First-principles data

zinc-blende AsB | HSEsol | enthalpy of formation: -0.13 eV atom⁻¹
FeCo6Al3 in P21/m | r2SCAN | enthalpy of formation: -0.34 eV atom⁻¹